DFT results

r2SCAN meta-GGA gives Nb2V3Mo2(0001) surface in R-3m (6.2 Å film) a net magnetic moment μ of 0.81 Bohr magnetons per atom.

r2SCAN meta-GGA predicts that Y2SiSe in I41/amd has a cell parameter a of 5.810 Å, a c of 11.71 Å, a density of 4.786 g/cm³, a mean nearest-neighbour distance of 2.875 Å and a closest atom–atom distance of 2.865 Å.

r2SCAN+rVV10 predicts that Hg-site Mo (MoHg) in cinnabar-type HgSe in P3221 (1 in 12) (remark: doubtful: the moment doesn't fit the electron count, so bands are partly filled on this k-mesh) has a total spin moment per cell of 2.333 Bohr magnetons and a largest local magnetic moment (spin contribution) of 1.991 Bohr magnetons.

DFT-LDA predicts that Sn substituting for Cu in CaCuO2 in P4/mmm (12.5% Sn) has an electronic DOS in a window of about ±0.4 eV centered on the Fermi energy of 0.116 states/eV per atom.